Calculated properties

| crystal | space group | functional | remark | bulk/shear modulus ratio | longitudinal elastic wave velocity (vl) [km/s] | S-wave velocity VS [km/s] | Debye sound velocity vD [km/s] | T_Debye [K] | minimum lattice thermal conductivity [W/m-K] |
|---|---|---|---|---|---|---|---|---|---|
| orthorhombic NbZnAl | Imma | r²SCAN | metallic, and in good metals electrons carry most of the heat | 1.31 | 6.83 | 4.20 | 4.64 | 558 | 1.4 |
| tetragonal Ba₃Cu₂O₆ | I4/mmm | r²SCAN | - | 2.04 | 5.12 | 2.79 | 3.11 | 374 | 0.97 |
| AgSb2Te4 | R-3m | r2SCAN+rVV10 | metallic, and in good metals electrons carry most of the heat | 2.39 | 2.91 | 1.51 | 1.69 | 162 | 0.34 |
| triclinic Mn(C₃H₆O)₂(SCN)₂ | P1̄ | r2SCAN+rVV10 | - | 2.36 | 3.64 | 1.90 | 2.12 | 282 | 0.82 |
| orthorhombic HfZn₃ | Cmcm | r²SCAN | metallic, and in good metals electrons carry most of the heat | 2.78 | 4.14 | 2.04 | 2.29 | 273 | 0.73 |
| orthorhombic BaAuSn₂ | Cmcm | r²SCAN | metallic, and in good metals electrons carry most of the heat | 2.09 | 3.26 | 1.76 | 1.97 | 190 | 0.40 |
| rhombohedral KSn₂(PO₄)₃ | R3̄c | r²SCAN | - | 2.60 | 7.28 | 3.67 | 4.12 | 510 | 1.4 |
| monoclinic Nb₂S₃ | C2/m | r²SCAN | metallic, and in good metals electrons carry most of the heat | 1.70 | 5.66 | 3.25 | 3.61 | 410 | 0.98 |